Simulation summary

| Formula | Space group | Functional | Frequency of the most intense IR-active phonon [cm^-1] | Infrared intensity I_IR of the strongest IR-active phonon [km/mol] | ΣI_IR [km/mol] | Highest longitudinal-optic (LO) polar mode frequency [cm^-1] |
|---|---|---|---|---|---|---|
| BFeMnO4 | Pnma | r2SCAN+U and HSE06 | 1158 | 1575 | 6122 | 1401 |
| Li12Na3O16RbSi4 | I4/m | r2SCAN meta-GGA | 960 | 2487 | 17351 | 1022 |
| Al4O11Y4 | P1 | r2SCAN meta-GGA | 443 | 2171 | 18206 | 747 |
| BaO6Ru2 | P-31m | PBEsol+U | 481 | 8854 | 11363 | 648 |
| Fe2O6ScSn | P1 | r2SCAN+U and HSE06 | 278 | 1400 | 9041 | 701 |
| O5Pb2W | C2/m | r2SCAN meta-GGA | 813 | 1337 | 5969 | 946 |
| AgZnGaSe3 | Cm | r2SCAN+rVV10 and r2SCAN | 204 | 215 | 997 | 289 |
| FeGa4MgO8 | Cm | r2SCAN+U and HSE06 | 356 | 1730 | 8774 | 720 |
| NbO5Ta | Pnma | r2SCAN meta-GGA | 619 | 2618 | 16573 | 1023 |
| Ca2N3Ta | Cmc21 | r2SCAN meta-GGA | 674 | 1698 | 6476 | 854 |
| orthorhombic As2O5 | - | r2SCAN meta-GGA | 789 | 847 | 5357 | 968 |
| MgBeTe2 | I-42d | r2SCAN+rVV10 and r2SCAN | 430 | 414 | 1451 | 453 |
| double perovskite MgO6Sr2U | - | r2SCAN meta-GGA | 557 | 1059 | 7339 | 689 |
| BiMg2GaO6 | R3 | r2SCAN meta-GGA | 458 | 2355 | 6841 | 663 |
| PbSb2O6-type CaO6Sb2 | - | r2SCAN meta-GGA | 524 | 2445 | 5615 | 707 |
| Pb2ZrTiO6 | R3m | r2SCAN meta-GGA | 211 | 4700 | 16354 | 802 |
| AgAlCd2Se4 | I-42m | r2SCAN+rVV10 and r2SCAN | 353 | 645 | 1621 | 372 |
| Cr2MgO16P4Sb2 | P-1 | r2SCAN+U and HSE06 | 992 | 3195 | 18986 | 1287 |
| CdGaPS | R3m | r2SCAN meta-GGA | 340 | 499 | 1344 | 371 |
| LiO7P2Sc | P21 | r2SCAN meta-GGA | 1113 | 1733 | 9469 | 1258 |
| SrZrO3 | Pnma | r2SCAN meta-GGA | 209 | 833 | 6409 | 708 |
| monoclinic LiO2Y | P21/c | r2SCAN meta-GGA | 294 | 715 | 2938 | 713 |
| FMgMn5O7 | R3m | r2SCAN+U and HSE06 | 501 | 2366 | 8455 | 663 |
| Br3CsHg | P3121 | r2SCAN+rVV10 and r2SCAN | 48 | 63.1 | 369 | 219 |